DFT results

tetragonal Ga4 Pt3 Ti1 Y2 (space group P4̄m2) / DFT (r2SCAN) / imaginary part of the dielectric constant due to interband transitions at 3 eV: 9.6 / imaginary part of the dielectric constant due to interband transitions at 5 eV: 7.3
tetragonal Fe3 Nb1 Ta2 (space group P4/mmm) / DFT (r2SCAN) / imaginary part of the dielectric constant due to interband transitions at 0.5 eV: 31 / imaginary part of the dielectric constant due to interband transitions at 0.75 eV: 26 / imaginary part of the dielectric constant due to interband transitions at 1 eV: 29 / imaginary part of the dielectric constant due to interband transitions at 1.25 eV: 35 / imaginary part of the dielectric constant due to interband transitions at 1.5 eV: 27 / imaginary part of the dielectric constant due to interband transitions at 2 eV: 22
hexagonal B2 La1 Rh3 (space group P6/mmm) / DFT (r2SCAN) / imaginary part of the dielectric constant due to interband transitions at 0.5 eV: 23 / imaginary part of the dielectric constant due to interband transitions at 0.75 eV: 23 / imaginary part of the dielectric constant due to interband transitions at 1 eV: 21 / imaginary part of the dielectric constant due to interband transitions at 1.25 eV: 26 / imaginary part of the dielectric constant due to interband transitions at 1.5 eV: 26 / imaginary part of the dielectric constant due to interband transitions at 2 eV: 16
rhombohedral Co1 Ni2 Sr1 (space group R3̄m) / DFT (r2SCAN) / imaginary part of the dielectric constant due to interband transitions at 3 eV: 11 / imaginary part of the dielectric constant due to interband transitions at 5 eV: 4.1
tetragonal In1 Pd2 Tm2 (space group P4/mbm) / DFT (r2SCAN) / imaginary part of the dielectric constant due to interband transitions at 0.5 eV: 86 / imaginary part of the dielectric constant due to interband transitions at 0.75 eV: 62 / imaginary part of the dielectric constant due to interband transitions at 1 eV: 40 / imaginary part of the dielectric constant due to interband transitions at 1.25 eV: 24 / imaginary part of the dielectric constant due to interband transitions at 1.5 eV: 19 / imaginary part of the dielectric constant due to interband transitions at 2 eV: 13
orthorhombic Ga3 La3 Si2 (space group Cmcm) / DFT (r2SCAN) / imaginary part of the dielectric constant due to interband transitions at 3 eV: 15 / imaginary part of the dielectric constant due to interband transitions at 5 eV: 8.6
orthorhombic Ca1 Pd1 Rh1 (space group Imma) / DFT (r2SCAN) / imaginary part of the dielectric constant due to interband transitions at 0.5 eV: 64 / imaginary part of the dielectric constant due to interband transitions at 0.75 eV: 49 / imaginary part of the dielectric constant due to interband transitions at 1 eV: 49 / imaginary part of the dielectric constant due to interband transitions at 1.25 eV: 40 / imaginary part of the dielectric constant due to interband transitions at 1.5 eV: 30 / imaginary part of the dielectric constant due to interband transitions at 2 eV: 16
monoclinic Au1 P1 Sn3 (space group P2₁/m) / r²SCAN+rVV10 / imaginary part of the dielectric constant due to interband transitions at 0.5 eV: 58 / imaginary part of the dielectric constant due to interband transitions at 0.75 eV: 48 / imaginary part of the dielectric constant due to interband transitions at 1 eV: 45 / imaginary part of the dielectric constant due to interband transitions at 1.25 eV: 35 / imaginary part of the dielectric constant due to interband transitions at 1.5 eV: 28 / imaginary part of the dielectric constant due to interband transitions at 2 eV: 23
tetragonal Cu2 Ga2 Hf2 Ni1 Pd1 (space group P4̄m2) / DFT (r2SCAN) / imaginary part of the dielectric constant due to interband transitions at 0.5 eV: 16 / imaginary part of the dielectric constant due to interband transitions at 0.75 eV: 27 / imaginary part of the dielectric constant due to interband transitions at 1 eV: 30 / imaginary part of the dielectric constant due to interband transitions at 1.25 eV: 30 / imaginary part of the dielectric constant due to interband transitions at 1.5 eV: 24 / imaginary part of the dielectric constant due to interband transitions at 2 eV: 16
tetragonal Cu4 P5 Y2 (space group I4/mmm) / DFT (r2SCAN) / imaginary part of the dielectric constant due to interband transitions at 3 eV: 8.1 / imaginary part of the dielectric constant due to interband transitions at 5 eV: 9.4
tetragonal Co1 Ga3 Ru2 (space group P4/mmm) / DFT (r2SCAN) / imaginary part of the dielectric constant due to interband transitions at 0.5 eV: 66 / imaginary part of the dielectric constant due to interband transitions at 0.75 eV: 31 / imaginary part of the dielectric constant due to interband transitions at 1 eV: 21 / imaginary part of the dielectric constant due to interband transitions at 1.25 eV: 15 / imaginary part of the dielectric constant due to interband transitions at 1.5 eV: 12 / imaginary part of the dielectric constant due to interband transitions at 2 eV: 12
tetragonal B2 Cu2 Ga1 Rh5 (space group P4/mbm) / DFT (r2SCAN) / imaginary part of the dielectric constant due to interband transitions at 3 eV: 13 / imaginary part of the dielectric constant due to interband transitions at 5 eV: 7.5